## gaseous WCp2, name: bis(cyclopentadienyl)tungsten
B2GP-PLYP-D3(BJ)//ωB97X-D3(BJ) results
remark: not checked against measurements
vertical ionization energy: 5.94 eV
adiabatic ionization energy (AIE): 5.86 eV
E(neutral) − E(anion) with both at the neutral equilibrium geometry: 0.47 eV
adiabatic electron affinity E_ea: 0.56 eV
negative-ion vertical detachment energy: 0.49 eV

## atomic O adsorbed on the clean TaC(100) surface, adsorbate density 0.78 nm^-2
r2SCAN+rVV10 results
remark: this method missed its lab check; a bond of the surface opens
E_ad (negative values indicate attraction to the surface): -6.22 eV
adsorption energy E_ads, with ½ E(O2) as the adsorbate reference: -3.39 eV

## InGaZnO4 in the amorphous state, O atom (bonded to 1 In, 1 Ga and 1 Zn at 1.80 to 2.10 Å), sample 3, generated by quenching, no defect introduced
r2SCAN with semicore states results
remark: such values missed their lab check; a learned potential made the glass
¹⁷O QCC (C_Q): 5.50 MHz

## 3C-SiC in F-43m, Cd on Si's site, charge +1, 3 unpaired electrons
DFT-HSE06 results
remark: from a small supercell, whose images affect the defect strongly
on-site force constant of Cd along the softest direction: 12.4 eV/Å²
on-site IFC of Cd (intermediate axis): 12.8 eV/Å²
maximum principal value of the onsite force-constant tensor Φ_ii of the cadmium atom: 12.8 eV/Å²